Computed values

formula, system, method, remark, "Franck–Condon (vertical) transition level from charge 0 to -1, above E_v of a-InGaZn4O7 [eV]", E_relax after vertical transition (0 → -1) [eV], "Franck–Condon (vertical) transition level from charge -1 to 0, above E_v of a-InGaZn4O7 [eV]", E_relax after vertical transition (-1 → 0) [eV], "1D configuration coordinate offset ΔQ, charge states 0/-1 [amu^½ Å]"
N on O's site near the interface of amorphous HfO2 on amorphous InGaZn4O7, "2.8 Å into the amorphous HfO2 from interface 2, at a site bonded to 3 Hf + 1 Zn", HSE06 hybrid DFT, one site in one model; a metastable level; not converged with the cell's size; this method missed its lab check; includes rebonding, 3.25, 1.50, 0.46, 1.30, 7.2